With PBE0-D3(BJ)/SMD//B3LYP-D4, we obtain for the cleavage of the In–P bond by aqueous HF2⁻ in the In(OH)2(H2O)-PH2 cluster model of InP (3 additional explicit waters, etchant concentration 1 mol/L, via initial coordination of the entering group to the metal) (remark: this method missed its lab check; the metal has fewer neighbors than in many solids, so may react far more easily than its film; the metal may hold too few waters; ωB97M-V's barriers on metals are below measured ones) a largest free energy barrier at 25 °C measured from the reactants or any preceding on- or off-pathway minimum of 71.1 kJ/mol and a decadic logarithm of the Eyring–Polanyi rate per bond in s⁻¹ at 25 °C with etchant at 1 mol dm⁻³ of 0.3.
Calculations on the reaction Ru(dmbd)(CO)3 → Ru(dmbd)(CO)2* + CO* (Ru(dmbd)(CO)3 = tricarbonyl(2,3-dimethylbutadiene)ruthenium) at a full inhibitor layer of (dimethylamino)trimethylsilane (bound by SiMe3(NMe2) → SiC5H14N* + ½ H2; 1.9 per nm²), less one molecule per cell, on clean (0001) facet of Ru (1.57 nm² supercell) with r²SCAN+rVV10 (remark: not checked against measurements) yield a final-state energy with products adsorbed, relative to reactants at infinite separation of -4.55 eV.
With transition-state theory on optB88-vdW//r²SCAN+rVV10, we obtain for the reaction [C4H11O3Si]* + Mo(CO)6 → [C4H11O3Si]Mo(CO)5* + CO at a full inhibitor layer of butyltrihydroxysilane (bound by Si(nBu)(OH)3 + OH* → SiC4H11O3* + H2O; 3.6 per nm²), less one molecule per cell, on a-Al2O3 (7.2 OH/nm²) (1.11 nm² supercell, gas pressure 10 Pa) (remark: not checked against measurements; one patch of a glass that a learned potential made; the reference layer relaxed to a lower form; the slab has a lower form; with estimated vibrations) a log10 of the site-normalised net rate (s⁻¹) at 150 °C, parallel reactions not considered of -6.0, a log10 of the site-normalised net rate (s⁻¹) at 250 °C, parallel reactions not considered of -4.8 and a log10 of the site-normalised net rate (s⁻¹) at 350 °C, parallel reactions not considered of -4.0.
With RPBE//rev-vdW-DF2, we obtain for the bond scission of adsorbed AlH3Br that gives AlH3* and Br* on tungsten (110) (remark: this method puts whole depositions too far uphill) a reaction energy relative to isolated adsorbed species, without coadsorbate interactions of 0.03 eV.
Calculations on the gas-phase dissociative ionization e⁻ + AlCl3(NH3) → AlCl2(NH3)⁺ + Cl + 2 e⁻ with ωB97M-V//ωB97X-D3(BJ) (remark: not checked against measurements) yield a 0 K thermochemical threshold energy of 11.45 eV.
Calculations on an In atom (bonded to 5 O; to 6 O without the defect; 2.21 Å from the defect) at an O vacancy (charge 0; the missing O was bonded to 2 In and 1 Ga; nearest metals In at 1.4 Å, Ga at 1.7 Å, In at 2.2 Å, Ga at 3.7 Å and Ga at 3.7 Å) in amorphous InGaZnO4 (a-InGaZnO4) with HSE06 on r²SCAN geometries (remark: such values missed their lab check, which had only other elements; a learned potential made the glass) yield a C_Q(¹¹⁵In) of -323 MHz.
With HSE06 hybrid DFT, we obtain for interstitial H in amorphous In-Zn oxide (In:Zn = 5:1) (174-atom sample no. 5, Fermi level at the conduction band minimum, against ½H2) (remark: a learned potential made the glass; not checked against measurements) a formation energy at the most stable site in charge state +1 of -1.66 eV and a most-stable-site formation energy (charge -1, only hydridic H counted at -1) of 0.90 eV.
Calculations on a slab model of the monoclinic Hf0.5Zr0.5O2 (-101) surface (P21/c, free-standing, 8 cation layers) (alternating Hf/Zr layers, coverage of 1 NH3 per 35 Å² surface cell on each side) with PBEsol on r²SCAN+rVV10 geometries (remark: not checked against measurements; sensitive to the arrangement of H) yield an absolute vacuum-level difference between the two surfaces of 0.00 eV.
Calculations on Ta in Im-3m (under equibiaxial tensile strain in the (110) plane, relaxed along the normal) with r2SCAN meta-GGA (remark: past the first instability in r2SCAN) yield an average in-plane true stress at 8% biaxial strain of 13.1 GPa, an average in-plane true stress at 10% biaxial strain of 15.0 GPa, an average in-plane true stress at 12% biaxial strain of 15.9 GPa and an average in-plane true stress at 14% biaxial strain of 15.3 GPa.
With PBEsol (partly with r²SCAN force constants) + T-matrix and Boltzmann transport, we obtain for a Si_Hf center in monoclinic HfO2 (defect charge -2, conc. 1E20 cm-3, temp. 300 K, relaxation-time approx., w/o free-carrier scattering) (remark: the same calculation in r2SCAN missed its lab check on dopants that give free carriers; the defect's scattering is probably a little low; the host's anharmonic force constants fit less well than usual) a vibrational frequency below which modes carry 50% of the phonon heat flux of 2.1 THz and a phonon mean free path at 50% cumulative thermal conductivity of 38 nm.
With r²SCAN+rVV10, we obtain for wurtzite Al0.67Sc0.33N doped with 16.7% Ga on the cation sites (single-domain, fully relaxed Al24Sc16Ga8N48 supercell, one special quasi-random structure) (remark: not checked against measurements) an elastic tensor component C11 of 306 GPa, an elastic tensor component C12 of 150 GPa, an elastic tensor component C13 of 132 GPa, an elastic tensor component C33 of 217 GPa and an elastic tensor component C44 of 96 GPa.
With RPBE//r²SCAN+rVV10, we obtain for the removal of one surface atom as H2O(g) on hydroxylated bixbyite In2O3(111) (3.4 bridging OH/nm²) after adsorption of 2.3 HF/nm² (1.78 nm² surface cell) (remark: not checked against measurements; a rebuilt layer, which a real surface needn't reach; an upper bound) a lowest removal energy found among the sites, with any ligands supplied by the surface of 0.67 eV.
With DFT (PBEsol), we obtain for Mo on Si's site paired with one Si vacancy in Mo5Si3 in I4/mcm (remark: the same calculation in r2SCAN missed its lab check on diffusion in compounds) a c-axis migration barrier of 3.78 eV, a c-axis diffusion activation energy Q, E_f + Em, stoichiometric composition at 300 °C of 6.73 eV and a migration energy along c, referenced to the lowest-energy metastable state on the migration path of 3.12 eV.
With PBE0-D3(BJ)//ωB97X-D3(BJ), we obtain for gaseous RuCl(NH2) (name: amidochlororuthenium) (remark: not checked against measurements; not a one-electron transition, so may not be a spectrum's first strong band) an anion vertical detachment energy of 1.80 eV.
With r²SCAN ΔSCF on r²SCAN+rVV10 geometries, we obtain for a C atom (in C6H18HfN3; bonded to 3 H and N; C-N 1.45 Å) of the adsorbed product of the step Hf(NMe2)4 → Hf(NMe2)3* + NMe2* on bare Rh(111) (coverage 1.01 per nm²) (remark: not checked against measurements; the product may have lower forms; the hole is probably overscreened in this small cell) a C 1s core-level shift relative to C bonded to 3 H and N in gas-phase Hf(NMe2)4 (adsorbate-free surface's work function added) of -0.21 eV and a final-state (screening) part of the C 1s shift (relative to C bonded to 3 H and N in gaseous Hf(NMe2)4, after adding the adsorbate-free surface's work function) of -1.71 eV.
Calculations on a Si_i center in zinc blende AlP in F-43m (defect charge +2, conc. 1E20 cm-3, temp. 300 K, relaxation-time approx., w/o free-carrier scattering) with HSE06 (partly with r²SCAN force constants) + T-matrix and Boltzmann transport (remark: the same calculation in r2SCAN missed its lab check on dopants that give free carriers; the defect's scattering is probably a little low; rough, as an atom is too loosely held to be harmonic) yield a vibrational frequency below which modes carry 50% of the phonon heat flux of 3.2 THz and a phonon mean free path at 50% cumulative thermal conductivity of 81 nm.